Computed values

According to DFT-PBE, the point defect In_{As}^{0} in ordered In0.75Ga0.25As in #215 (32-atom cell) (remark: doubtful: the moment doesn't fit the electron count, so bands are partly filled on this k-mesh) has a total magnetization of the cell of 0.962 Bohr magnetons and a largest atomic spin magnetic moment of 0.069 Bohr magnetons.
At the vdW-DF-cx level, the point defect Bi_{Sn} in ordered Sn0.5Si0.5O2 in #65 (under +1% of biaxial strain in the (001) plane ({001} on the underlying tetragonal axes), 1 in 4) (remark: doubtful) shows a total magnetization of the cell of 0.236 Bohr magnetons and a largest atomic spin magnetic moment of 0.048 Bohr magnetons.
According to DFT-PBEsol, the point defect N_{O} (next to 1 Ga and 3 In) in GaZnInO4 in #160 (1 in 16) has a total magnetization of the cell of 1 Bohr magnetons and a largest atomic spin magnetic moment of 0.385 Bohr magnetons.
At the DFT-r2SCAN level, the point defect P_{Se} in a sheet of WSeTe (1 in 12) shows a total magnetization of the cell of 1 Bohr magnetons and a largest atomic spin magnetic moment of 0.201 Bohr magnetons.
According to PBE+D3(BJ), the point defect Al_{Ge} in a sheet of ordered Sn0.5Ge0.5S2 (25% Al) (remark: doubtful) has a total magnetization of the cell of 0.412 Bohr magnetons and a largest atomic spin magnetic moment of 0.034 Bohr magnetons.
At the DFT-PBEsol level, a neutral N vacancy (site 3 of 4) in GeSi2N4 in P21/m (28-atom cell) (remark: doubtful) shows a total magnetization of the cell of 0.458 Bohr magnetons and a largest atomic spin magnetic moment of 0.067 Bohr magnetons.
According to DFT-PBEsol, the point defect Pb_{In} in a sheet of ordered In0.5Ga0.5Se (1 in 9) (remark: doubtful: the moment doesn't fit the electron count, so bands are partly filled on this k-mesh) has a total magnetization of the cell of 0.500 Bohr magnetons and a largest atomic spin magnetic moment of 0.078 Bohr magnetons.
At the DFT-PBEsol level, a neutral As vacancy in InGa3P3As in P3m1 (32-atom cell) (remark: doubtful) shows a total magnetization of the cell of 0.220 Bohr magnetons and a largest atomic spin magnetic moment of 0.028 Bohr magnetons.
According to vdW-DF-cx, Zn substituting for Ga (site 4 of 4) in Ga4Se3S in P3m1 (under +2% of biaxial strain in the (0001) plane, 1 in 16) (remark: doubtful: the moment doesn't fit the electron count, so bands are partly filled on this k-mesh) has a total magnetization of the cell of 0.517 Bohr magnetons and a largest atomic spin magnetic moment of 0.042 Bohr magnetons.
According to DFT (LDA), the point defect v_{Cl}^{0} in a sheet of chromium(III) oxychloride (24-atom cell) has a total magnetization of the cell of 25 Bohr magnetons and a largest atomic spin magnetic moment of 3.481 Bohr magnetons.
According to DFT-PBEsol, the point defect Va_{O}^{0} (next to 2 Ti and 1 V) in TiVO4 in #65 (24-atom cell) has a total magnetization of the cell of 5.995 Bohr magnetons and a largest atomic spin magnetic moment of 1.383 Bohr magnetons.
According to DFT-PBEsol, the point defect v_{Ge}^{0} in ordered Ni3Ge0.5Si0.5 in #123 (32-atom cell) has a total magnetization of the cell of 2.784 Bohr magnetons and a largest atomic spin magnetic moment of 0.150 Bohr magnetons.
According to DFT-r2SCAN, As substituting for S in NaLuS2 in R-3m (1 in 14) has a total magnetization of the cell of 0.999 Bohr magnetons and a largest atomic spin magnetic moment of 0.326 Bohr magnetons.
According to DFT-PBE, the point defect Al_{Sn} in a sheet of ZnSnBr6 (1 in 4) has a total magnetization of the cell of 1 Bohr magnetons and a largest atomic spin magnetic moment of 0.081 Bohr magnetons.
According to DFT-r2SCAN, the point defect Ge_{Al} (site 3 of 3) in ordered Al1.5Ga0.5O3 in #8 (1 in 12) has a total magnetization of the cell of 1 Bohr magnetons and a largest atomic spin magnetic moment of 0.168 Bohr magnetons.
At the mBJ level, the point defect Bi_{Sn} in zinc-blende tin carbide (1 in 16) shows a total magnetization of the cell of 0.926 Bohr magnetons and a largest atomic spin magnetic moment of 0.130 Bohr magnetons.
At the DFT-r2SCAN level, B substituting for O in Mn3O4 in I41/amd (1 in 16) (remark: not the ground state) shows a total magnetization of the cell of 49 Bohr magnetons and a largest atomic spin magnetic moment of 3.976 Bohr magnetons.
At the DFT (LDA) level, the point defect v_{In}^{0} in ordered Sc0.75In0.25N in #47 (32-atom cell) (remark: doubtful: the moment doesn't fit the electron count, so bands are partly filled on this k-mesh) shows a total magnetization of the cell of 1.594 Bohr magnetons and a largest atomic spin magnetic moment of 0.147 Bohr magnetons.
According to DFT-PBE, the point defect Sr_{Sc} (site 1 of 2) in Sc2AlN3 in #12 (6.25% Sr) (remark: doubtful) has a total magnetization of the cell of 0.042 Bohr magnetons and a largest atomic spin magnetic moment of 0.008 Bohr magnetons.
At the DFT-PBEsol level, the point defect v_{Si}^{0} (site 6 of 7) in Ge5Si7 in #156 (36-atom cell) (remark: doubtful: the moment doesn't fit the electron count, so bands are partly filled on this k-mesh) shows a total magnetization of the cell of 0.586 Bohr magnetons and a largest atomic spin magnetic moment of 0.066 Bohr magnetons.
According to DFT-PBEsol, the point defect Cd_{In} (site 2 of 6) in In6As5Sb in #156 (16.7% Cd) (remark: doubtful) has a total magnetization of the cell of 0.186 Bohr magnetons and a largest atomic spin magnetic moment of 0.042 Bohr magnetons.
At the PBE+D3 level, a neutral Si vacancy (site 2 of 2) in GeSi3O8 in C2/m (36-atom cell) (remark: doubtful: the moment doesn't fit the electron count, so bands are partly filled on this k-mesh) shows a total magnetization of the cell of 3.397 Bohr magnetons and a largest atomic spin magnetic moment of 0.319 Bohr magnetons.
At the DFT-PBE level, the point defect v_{P}^{0} in ordered GaP0.5As0.5 in #156 (36-atom cell) (remark: doubtful) shows a total magnetization of the cell of 0.246 Bohr magnetons and a largest atomic spin magnetic moment of 0.021 Bohr magnetons.
At the TPSS level, the point defect Br_{Se} (site 1 of 4) in a sheet of Sb3GaSe4Te2 (1 in 8) (remark: doubtful) shows a total magnetization of the cell of 0.088 Bohr magnetons and a largest atomic spin magnetic moment of 0.012 Bohr magnetons.